Computed values

1. LaYFe2O6 (P4/mmm, #123): DFT (PBEsol) computed band gap 0.00 eV
2. W4S5Se3 (Cm, #8), ordered, space group Cm, 40% unlike pairs: GLLB-SC computed band gap 1.44 eV
3. TaVSe5 (I4mm), at 1.5 GPa: CHGNet 0.3.0 (machine-learned potential) volume 36.8 Å³/atom
4. Ba2SnTiO6 (P4/mmm, #123), lattice parameters set to Pb2SnTiO6 values: revPBE computed smallest direct gap 2.229 eV